Computed values

[PBEsol + harmonic transition-state theory on rescaled r2SCAN geometries and vibrations] Ru2Al3 [I4/mmm], Cl migration by the interstitial mechanism, in the slowest direction, along [001] (remark: not checked against measurements; most of the impurity would be trapped at vacancies, so a measured diffusivity would be lower; reaching this path from the most stable site may cost more): log10 diffusivity (m²/s, T = 100 °C) = -41.6, log10 diffusivity (m²/s, T = 400 °C) = -25.6, log10 diffusivity (m²/s, T = 800 °C) = -18.2, diffusion Ea (local Arrhenius slope, 400 °C) = 2.66 eV, log₁₀ of the diffusivity prefactor in m²/s at 400 °C = -5.7
[r2SCAN+rVV10] substitutional Fe on the W site with an adjacent H adatom in freestanding single-layer 2H-WS2 (remark: such values missed their lab check): donor level (+/0) above Ev = 0.36 eV, donor level (+/0) below Ec = 1.61 eV, position of the +1/0 defect transition level relative to E_vac = -5.59 eV, acceptor level (0/-) above Ev = 1.39 eV, acceptor level (0/-) below Ec = 0.58 eV, position of the 0/-1 defect transition level relative to E_vac = -4.56 eV
[DFT (r2SCAN)] a-InGaZnO4 (cooling rate 270 K/ps), Zn atom (bonded to 5 O; 3.86 Å from the defect) at an O vacancy holding one H (charge +1; as H on metal; the missing O was bonded to 2 In and 2 Zn; nearest metals Zn at 1.8 Å, Zn at 1.8 Å, In at 2.6 Å, In at 2.7 Å and Ga at 2.8 Å) (remark: not checked against measurements; a learned potential made the glass; without the cell's charged background, about 0.2 eV higher per unit of positive charge; with the core hole its sign may differ): initial-state Zn 1s core-level shift (CLS) from the mean Zn binding energy in the defect-free film = 0.17 eV, Zn 1s binding energy shift in the initial-state approximation, relative to the same atom without the defect = -0.03 eV
[a collision-limit estimate on r2SCAN-D4//PBE0-D3(BJ)] gas-phase reaction Ga(thd) → Ga + thd, thd: 2,2,6,6-tetramethyl-3,5-heptanedionato (remark: not checked against measurements): upper limit of log10 k∞ (k∞ in s⁻¹) at 200 °C = -29.0, upper limit of log10 k∞ (k∞ in s⁻¹) at 300 °C = -20.8, upper limit of log10 k∞ (k∞ in s⁻¹) at 400 °C = -15.0